Sn₂Al₇GeSiSb₇ (P3m1, no. 156) by r2SCAN+rVV10 -> aa component of the lattice thermal conductivity tensor at 300 K (BTE with r2SCAN force constants) 36.43 W m⁻¹ K⁻¹, lattice thermal conductivity along the b axis at 300 K (BTE, r2SCAN) 36.43 W m⁻¹ K⁻¹, κL along c at 300 K (r2SCAN-BTE) 22.02 W m⁻¹ K⁻¹, thermal-conductivity-weighted median phonon mean free path at 300 K from r2SCAN BTE calculations 523.8 nm, isotropic average of the lattice thermal conductivity tensor at 300 K without isotopic disorder (phonon Boltzmann equation, r2SCAN meta-GGA) 33.06 W m⁻¹ K⁻¹, τ_4ph⁻¹/τ_tot⁻¹ for heat-carrying modes (r2SCAN-BTE, T = 300 K) 13.2 %